According to LDA on r2SCAN+rVV10 geometries, an MFM capacitor at V = 0 (film: Pca21 Hf0.5Zr0.5O2 (001), both electrodes: Mo (110)) (thickness 8 cation layers, ordered alloy, bcc-Mo strained to the film's in-plane lattice, single domain, abrupt interfaces, cubic fluorite as the polarization reference, top interface enriched by 1/2 N per outermost cation, polarization pointing down) (remark: not checked against measurements) has an out-of-plane electric field E_z inside the film (negative if antiparallel to P) of 0.8 MV/cm.
At the LDA on r2SCAN+rVV10 geometries level, a wurtzite Al0.86Sc0.14N(0001) film sandwiched between N-terminated TaN(111) electrodes under short-circuit conditions (monodomain ordered-alloy ferroelectric (zigzag minority-cation chains) 8 cation layers thick, B1 TaN constrained to its in-plane lattice, abrupt interfaces) (remark: not checked against measurements; an electrode reconstructed) shows an out-of-plane electric field E_z inside the film (negative if antiparallel to P) of -0.4 MV/cm.
At the PBEsol on r2SCAN+rVV10 geometries level, an MFM capacitor at V = 0 (film: Pca21 Hf0.5Zr0.5O2 (001), both electrodes: W (110)) (monodomain layer 8 cation planes thick, ordered cation sublattice, -1% strain along both in-plane axes, abrupt junctions, bcc W strained to be commensurate with the layer, P taken as the difference from cubic fluorite) (remark: not checked against measurements) shows an out-of-plane electric field E_z inside the film (negative if antiparallel to P) of 2.1 MV/cm.
At the RPBE on r2SCAN+rVV10 geometries level, a shorted capacitor of wurtzite AlN (0001) on Pt(111) and under Ti-ended TiN(111) (8 cation planes thick, fcc Pt and rock-salt TiN strained to fit the film, abrupt single-domain model, polarized away from the top interface) (remark: not checked against measurements) shows an out-of-plane electric field E_z inside the film (negative if antiparallel to P) of 6.8 MV/cm.
At the r2SCAN+rVV10 level, a wurtzite ZnO(0001) film sandwiched between Ta-terminated TaC(111) electrodes under short-circuit conditions (single-domain film of 8 cation layers, rocksalt TaC strained to the film lattice) (remark: not checked against measurements; an interface reacted; sensitive to the k-mesh; carriers spilled into the film in r2SCAN+rVV10, so barriers and fields reflect a pinned band edge, not the interface) shows an out-of-plane electric field E_z inside the film (negative if antiparallel to P) of 6.0 MV/cm.
According to RPBE on r2SCAN+rVV10 geometries, a slab of Pca2_1 Hf0.5Zr0.5O2(111) in contact on both sides with the (111) surface of short-circuited rhodium electrodes (film thickness 10 cation planes, chemically ordered alloy, face-centered cubic rhodium strained in-plane to match the film, atomically sharp interfaces, single-domain state, P measured from cubic fluorite) (remark: not checked against measurements) has an out-of-plane electric field E_z inside the film (negative if antiparallel to P) of 0.3 MV/cm.
At the RPBE on r2SCAN+rVV10 geometries level, a short-circuited ZrB2(0001)/Zn0.67Mg0.33O(0001)/ZrB2(0001) capacitor with a wurtzite film and Zr-terminated electrodes (8 cation planes thick, ordered alloy with zigzag chains of the rarer cation, AlB2-type ZrB2 strained to fit the film, single domain) (remark: not checked against measurements; an interface reacted; sensitive to the k-mesh; carriers spilled into the film in r2SCAN+rVV10, so barriers and fields reflect a pinned band edge, not the interface) shows an out-of-plane electric field E_z inside the film (negative if antiparallel to P) of 4.7 MV/cm.
According to TASK on r2SCAN+rVV10 geometries, a shorted FeCAP made of (001)-oriented Pca21 Hf0.5Zr0.5O2 and (100)-oriented, oxygen-terminated RuO2 electrodes (8 cation planes thick, ordered alloy, rutile RuO2 strained to fit the film, abrupt single-domain model, polarization counted from cubic fluorite, with 1/2 H added for each outermost cation at its top interface, polarized toward the top interface) (remark: not checked against measurements; an electrode reconstructed; sensitive to spin) has an out-of-plane electric field E_z inside the film (negative if antiparallel to P) of -8.5 MV/cm.
According to RPBE on r2SCAN+rVV10 geometries, an MFM capacitor at V = 0 (film: Pca21 Hf0.5Zr0.5O2 (001), both electrodes: Ru (0001)) (8 cation monolayers, chemically ordered, hcp Ru epitaxially strained to the ferroelectric, atomically sharp interfaces, monodomain, P referenced to the Fm-3m fluorite phase) (remark: not checked against measurements; the electrode is strained by up to 5.9%) has an out-of-plane electric field E_z inside the film (negative if antiparallel to P) of 2.6 MV/cm.
At the LDA on r2SCAN+rVV10 geometries level, a shorted capacitor of polar (Pca21) Hf0.5Zr0.5O2 (001) between Ir(110) electrodes (8 cation planes thick, ordered alloy, fcc Ir strained to fit the film, abrupt single-domain model, polarization counted from cubic fluorite) (remark: not checked against measurements) shows an out-of-plane electric field E_z inside the film (negative if antiparallel to P) of 2.0 MV/cm.
At the r2SCAN+rVV10 level, a shorted capacitor of polar (Pca21) Hf0.5Zr0.5O2 (001) between Ti-ended TiN(111) electrodes (8 cation planes thick, ordered alloy, rock-salt TiN strained to fit the film, abrupt single-domain model, polarization counted from cubic fluorite, with 1 O added for each outermost cation at its top interface, polarized away from the top interface) (remark: not checked against measurements; the film became distorted at an interface) shows an out-of-plane electric field E_z inside the film (negative if antiparallel to P) of -6.5 MV/cm.
According to LDA on r2SCAN+rVV10 geometries, a shorted capacitor of wurtzite AlN (0001) between Pt(111) electrodes (8 cation planes thick, fcc Pt strained to fit the film, abrupt single-domain model, with 1/3 N removed for each outermost cation at its top interface, polarized away from the top interface) (remark: not checked against measurements; an electrode reconstructed) has an out-of-plane electric field E_z inside the film (negative if antiparallel to P) of 2.7 MV/cm.
At the r2SCAN+rVV10 level, a shorted capacitor of tetragonal (P4mm) PbZr0.5Ti0.5O3 (001) between Au(001) electrodes (16 cation planes thick, ending in (Zr,Ti)O2 below and PbO above, ordered alloy, fcc Au strained to fit the film, abrupt single-domain model, polarized away from the top interface) (remark: not checked against measurements; sensitive to the k-mesh) shows an out-of-plane electric field E_z inside the film (negative if antiparallel to P) of -5.2 MV/cm.
At the LDA on r2SCAN+rVV10 geometries level, an MFM capacitor at V = 0 (film: Pca21 HfO2 (111), both electrodes: Re (0001)) (hcp rhenium constrained to the film's in-plane cell, film 6 cationic layers thick, one domain, sharp interfaces, polarization defined against the cubic fluorite parent) (remark: not checked against measurements) shows an out-of-plane electric field E_z inside the film (negative if antiparallel to P) of 1.2 MV/cm.
According to PBEsol on r2SCAN+rVV10 geometries, an MFM capacitor at V = 0 (film: Pca21 ZrO2 (001), both electrodes: W (110)) (8 cation planes thick, bcc W strained to fit the film, abrupt single-domain model, polarization counted from cubic fluorite, with 1/2 H added for each outermost cation at its top interface, polarized away from the top interface) (remark: not checked against measurements) has an out-of-plane electric field E_z inside the film (negative if antiparallel to P) of 1.9 MV/cm.
According to RPBE on r2SCAN+rVV10 geometries, a wurtzite-phase Zn0.67Mg0.33O (0001) layer between two grounded Ru (0001) contacts (8 cation monolayers, zigzag-chain minority-cation order, hcp Ru epitaxially strained to the film, abrupt interfaces, single-domain state) (remark: not checked against measurements; a band edge is near the Fermi level in r2SCAN+rVV10, so carriers may spill into the film) has an out-of-plane electric field E_z inside the film (negative if antiparallel to P) of 5.5 MV/cm.